Calculated properties

## HfV2AlIn3 (Fmm2)
r2SCAN results
formation energy from the elements: -0.03 eV/atom

## Sc2AgZn (Cmcm)
r2SCAN results
formation energy from the elements: -0.35 eV/atom

## BaAu2InSn (I-4m2)
PET-MAD-S 1.6 (machine-learned potential) results
formation energy from the elements: -0.64 eV/atom

## Ta2VC2 (R-3m)
r2SCAN results
formation energy from the elements: -0.67 eV/atom

## Nb4VN5 (Amm2)
vdW-DF-cx results
formation energy from the elements: -1.59 eV/atom

## KNaMg2As2 (P4mm)
r2SCAN+D3(BJ) results
remark: doubtful: it includes the strain energy of another functional's geometry
formation energy from the elements: -0.82 eV/atom

## Mg6Pd2Zn (P-3m1)
HSE06 results
formation energy from the elements: -0.41 eV/atom

## B3AlNSb3 (R3m)
TM results
formation energy from the elements: 0.67 eV/atom